Calculated properties

DD-r²SCAN + one-dimensional multiphonon theory with HSE06 coupling predicts that substitutional Ru on the In site in indium(III) phosphide (InP) (N↑ − N↓ equivalent to 1 μB at q = 0 and 2 μB at q = -1) (remark: other routes probably dominate; such values missed their lab check badly, and real capture can be far faster) has a direct multiphonon capture cross-section at 300 K (electron capture at charge 0) of 1.3e-19 cm².
DFT (r2SCAN) gives the Si vacancy paired with substitutional P on the Si site in quartz (silicon dioxide) (P3221, trigonal) (net spin moment: 1 μB for charge 0, 0 μB for charge -1, metastable defect configuration for charge 0) (remark: such energies were too low in their lab check) a vertical emission energy if radiative (electron capture at charge 0) of 2.98 eV, a vertical photoionization energy (electron release from charge -1) of 5.86 eV, a vertical emission energy if radiative (hole capture at charge -1) of 0.74 eV and a vertical photoionization energy (hole release from charge 0) of 3.63 eV.
DFT (r2SCAN) predicts that Ag on Zn's site next to interstitial Li in wurtzite ZnO (P63mc) (charge 0, Cs symmetry, local vibrational mode: the 3rd highest of 6, in a phonon gap) has a share of the mode's kinetic energy (on an Ag 2.52 Å from the defect's Li) of 0.02.
r²SCAN on r²SCAN+rVV10 geometries predicts that the adsorbed product of the step O-AlMe(OiPr)* + H2O2 → O-Al(OMe)(OiPr)* + H2O (earlier: AlMe2(OiPr) monomer binds at O-H and loses Me as CH4) on hydroxylated α-Al2O3(0001), with 15.3 bridging OH per nm² (coverage 0.73 per nm²) (remark: the product may have lower forms) has a shift of the vacuum level by the adsorbate (relative to the adsorbate-free surface) of 0.66 eV.
DFT (r2SCAN) predicts that an extra Rh atom in phosphosilicate glass with one P to eight Si (charge: 0, configurational average over supercells) (remark: the glass is a bond-switching model) has a Bader charge of Rh (at the transition state of migration) of 0.09 e, a net spin moment (at the transition state of migration) of 1 μB, a distance from Rh to its nearest atom (at the transition state of migration) of 2.17 Å and a strain energy of the glass (at the transition state of migration) of 0.74 eV.
DFT (r2SCAN) predicts that substitutional Rh on the Hf site in monoclinic hafnium dioxide (P21/c, monoclinic) has a Bader charge of the Rh atom (defect charge -5) of -0.19 e.
DFT (PBEsol) predicts that diffusion of the pair of substitutional Ti and a vacancy on Si sites in bulk MnP-type NiSi (remark: not checked against measurements) has a migration barrier of 1.19 eV.
r²SCAN+rVV10 predicts that substitutional Rh on the Ga site in gallium(III) antimonide (GaSb) has a Bader charge of the Rh atom (defect charge 0) of -0.49 e and a Bader charge of the Rh atom (defect charge -1) of -0.54 e.
harmonic transition-state theory on r²SCAN+rVV10//rev-vdW-DF2 predicts that the reaction Hf(N(CH3)2)3(NH2)(Cp)* + H* → Hf(N(CH3)2)2(NH2)(Cp)* + HN(CH3)2* on Hf/N-terminated HfN(100) (remark: the same calculation in rev-vdW-DF2 missed its lab check on barriers; a much lower path may exist) has a log10 of the forward rate constant in s⁻¹ (200 °C, per site at unit coverages) of -9.0, a log10 of the forward rate constant in s⁻¹ (300 °C, per site at unit coverages) of -5.1, a log10 of the forward rate constant in s⁻¹ (400 °C, per site at unit coverages) of -2.4 and a log10 of the backward rate constant in s⁻¹ (300 °C, per site at unit coverages) of -3.3.
r²SCAN+rVV10 predicts that a single Hf adatom at a close-packed step of Au(100) (remark: the adatom is metastable, as it's lower once it enters or rearranges the surface) has a distance to the nearest Au atom (at the step's foot) of 2.63 Å, a Bader charge (at the step's foot) of 1.81 e and a magnitude of its Hirshfeld spin moment (at the step's foot) of 0.00 μB.
r²SCAN with a full core hole gives an O atom (neighbours Ga at 1.92 Å (which has 4 O), Ga at 2.02 Å (4 O), Zn at 2.04 Å (4 O), Zn at 2.14 Å (4 O)) in a-InGaZnO (In:Ga:Zn = 1:3:2) (melt-quench model no. 8, without defects, 1 eV smearing, energy calibration from the experimental ZnO peak position) (remark: not checked against measurements; a learned potential made the glass) a peak cross-section of the O K-edge absorption (1st of 2 peaks) of 1.73 Mb and a peak cross-section of the O K-edge absorption (2nd of 2 peaks) of 0.41 Mb.
HISS predicts that an interstitial H atom paired with substitutional Sc on the Al site in aluminium nitride (AlN) (net spin moment: 0 μB for charge +1, 1 μB for charge 0, metastable defect configuration for charge 0) (remark: one charge is never the lowest (negative U); such values missed their lab check) has a relaxation energy (charge +1, from the geometry of charge 0) of 1.20 eV, a Huang Rhys factor (charge +1, from the geometry of charge 0) of 20, an effective phonon energy (charge +1, along the +1/0 configuration coordinate) of 54 meV, a relaxation energy (charge 0, from the geometry of charge +1) of 0.93 eV, a Huang Rhys factor (charge 0, from the geometry of charge +1) of 16 and an effective phonon energy (charge 0, along the +1/0 configuration coordinate) of 51 meV.
PBEsol ΔSCF on r²SCAN+rVV10 geometries predicts that an N atom (in C7H11NZr; bonded to 2 C and Zr, and to Zr of the surface) of the adsorbed product of the step O-H* + O-Zr(C5H5)(NMe2)2* → (O)2Zr(C5H5)(NMe2)* + HNMe2 (earlier: ZrCp(NMe2)3 binds at O-H and loses NMe2 as HNMe2) on hydroxylated monoclinic ZrO2(-111), with 4.5 bridging OH per nm² (coverage 0.75 per nm²) (remark: its lab check passed, but had no case like this; the product may have lower forms) has a core-level N 1s binding energy (from the vacuum level of the adsorbate-free surface, calibrated to one measured line) of 402.75 eV.
DD-RSH-CAM gives an interstitial Pt atom in rutile magnesium difluoride (remark: a lower state may be missing; spin-orbit coupling matters here, and is left out; less sure for a partly filled d or f shell; the carriers may be the host's own; a charge may not be stable; the host's gap may be too wide; this method missed its lab check) a transition level above valence band (+4/+3) of 4.07 eV and a transition level below conduction band (+4/+3) of 10.14 eV.
rev-vdW-DF2 with HSE06 band edges predicts that substitutional Au on the B site in c-boron nitride (using elemental reference phases for the atomic chemical potentials) (remark: not converged with the cell's size; not checked against measurements) has a formation energy with Fermi level in mid gap of 14.47 eV and a most stable charge with Fermi level in mid gap of -1 e.
binary-encounter-Bethe (BEB) theory on G0W0 levels//ωB97X-D3(BJ) predicts that gaseous CFBr (name: bromofluoromethylene) (remark: not checked against measurements) has a total electron-impact ionization cross section at 100 eV of 6.71 Å², a total electron-impact ionization cross section at 200 eV of 5.42 Å², a total electron-impact ionization cross section at 500 eV of 3.24 Å² and a total electron-impact ionization cross section at 1000 eV of 1.98 Å².
transition-state theory on RPBE with r²SCAN+rVV10's prefactor predicts that an isolated Pt adatom at the A-type step (square microfacet) of Ag(111) (remark: the same calculation in r2SCAN+rVV10 missed its lab check on barriers; the adatom is metastable, as it's lower once it enters or rearranges the surface; only a scale, as the barrier is under 3 kT) has a rate per path of hopping on the terrace (100 °C) of 9.5e+10 s⁻¹, a rate per path of hopping on the terrace (250 °C) of 2e+11 s⁻¹ and a rate per path of hopping on the terrace (400 °C) of 3.1e+11 s⁻¹.
PBEsol ΔSCF on r²SCAN geometries predicts that an interstitial Li atom paired with substitutional Li on the Ga site in gallium(III) nitride (GaN) (charge -1, atom: Li with 5 N at 1.90 to 2.38 Å, 1 Li at 1.92 Å and 4 Ga at 2.32 to 2.54 Å, part of the defect) (remark: such values missed their lab check, which had only other elements) has a core-level Li 1s binding-energy shift (relative to Li on Ga's site at charge -2) of 2.49 eV.
r²SCAN+rVV10 gives a neutral Bi atom on Ge's site in H-covered Ge(001)-2×1 (periodic surface cell, 1.28 nm²) (remark: this method missed its lab check) a segregation energy from the ninth atomic layer to the third atomic layer (between the dimer rows) (negative if favourable) of -0.31 eV, a segregation energy from the ninth atomic layer to the third atomic layer (under a dimer row) (negative if favourable) of 0.00 eV, a segregation energy from the ninth atomic layer to the fourth atomic layer (between the dimer rows) (negative if favourable) of -0.22 eV, a segregation energy from the ninth atomic layer to the fourth atomic layer (under a dimer row) (negative if favourable) of 0.09 eV, a segregation energy from the ninth atomic layer to the sixth atomic layer (negative if favourable) of -0.02 eV and a segregation energy from the ninth atomic layer to the top atomic layer, with that site's H gone to the gas as ½ H2 (negative if favourable) of -1.69 eV.
r²SCAN+rVV10 predicts that the band of the wag of CH2 bonded to O and Ru (one mode per cell) at the reacting site after the step OMe* → H2C=O* + H* (earlier: OMe is adsorbed alone) on bare Ru(0001) (1.0 nm² cell) (remark: such values missed their lab check in r2SCAN+rVV10; the product may have lower forms) has a harmonic wavenumber of 1131 cm-1.
DD-PBE0 on HSE06 geometries gives Ag on Si's site in zinc-blende SiGe (F-43m) (an ordered alloy, charge -1, spin 1, about C3v symmetry, nucleus: Si with 4 Ge at 2.39 to 2.41 Å, 3.9 Å from the atom with the most spin, mean of 6 alike) (remark: the ground state is unsure; the isotropic part lacks core polarization) an isotropic ²⁹Si hyperfine coupling a of -5.62 MHz and an axial ²⁹Si hyperfine coupling b (A∥ = a + 2b) of -1.97 MHz.
HSE06-D3(BJ)//r²SCAN+rVV10 gives the etch step (*Si)(*SiH)SiCl2 + Cl(g) → (*SiH)SiCl3 + *Si• (Cl• breaking the Si-Si back bond; once the site has reacted with 1 HCl) on Si(110), with one H on each top Si atom (1.25 nm² cell) (remark: not checked against measurements; other bonds change too; without the halogen atom's spin-orbit coupling) a reaction energy (from the separated reactants to the product) of -3.00 eV.
DFT (r2SCAN) gives fluorine trapped by the silicon vacancy in tungsten silicide (WSi2) (I4/mmm, tetragonal) (F with 1 W and 4 Si neighbors) (remark: not checked against measurements) a binding energy of interstitial F to the vacancy (positive if they attract, without zero-point energy) of 4.25 eV and a binding energy of interstitial F to the vacancy (positive if they attract, with zero-point energy) of 4.28 eV.
HSE06 + one-dimensional multiphonon theory gives substitutional Bi on the Sn site in rutile stannic oxide (N↑ − N↓ equivalent to 1 μB at q = 0 and 0 μB at q = -1) (remark: other routes probably dominate; such values missed their lab check badly, and real capture can be far faster) a direct multiphonon capture cross-section at 300 K (hole capture at charge -1) of 2e-23 cm², a direct multiphonon capture cross-section at 150 K (hole capture at charge -1) of 7.3e-24 cm², a direct multiphonon capture cross-section at 450 K (hole capture at charge -1) of 1.3e-22 cm², a direct multiphonon capture coefficient at 300 K (hole capture at charge -1) of 2e-16 cm³/s and an activation energy of the capture cross-section near 300 K (hole capture at charge -1) of 0.09 eV.